[HSE06-D3(BJ)//r2SCAN+rVV10] slab of Si(111) in which every first-layer atom is bonded to one OH, etch step (*Si)3Si(OH) + HBr(g) → (*Si)3SiBr + H2O(g) (HBr replacing OH), 1.15 nm² cell (remark: its k-points omit Γ, so the gap may be too wide; the saddle covers only a later part of the step): computed E_gap (thin slab, incl. surface states, TS) = 1.73 eV
[HSE06-D3(BJ)//r2SCAN+rVV10] SiO2(101) surface in the α-cristobalite phase with a silanol number of 4.9 OH/nm² (single silanols), etch step (*O)3SiF + PF3(g) → (*O)2SiF2 + *OPF2 (PF3 breaking the Si-O back bond), 1.63 nm² cell: computed thin-slab bandgap (before the etch step, surface states included) = 7.75 eV, position of the slab's highest filled level prior to reaction, with the vacuum level set to zero = -9.15 eV, energy of the lowest unoccupied state of the initial slab, referenced to vacuum = -1.40 eV, computed E_gap (thin slab, incl. surface states, TS) = 6.07 eV, computed band gap of the thin slab with adsorbed products, including surface states = 6.74 eV